Simulation summary

- amorphous InGaZnO4 quenched at 3 K/ps, Zn atom (bonded to 4 O; 2.86 Å from the defect) at interstitial H (charge +1; as a hydroxyl; nearest metals Ga at 2.3 Å, Ga at 2.7 Å, In at 2.8 Å, Zn at 2.9 Å and In at 3.0 Å): HSE06 on r²SCAN geometries (remark: such values missed their lab check; a learned potential made the glass; includes a lasting rearrangement of the glass) quadrupole coupling C_Q of ⁶⁷Zn 34.0 MHz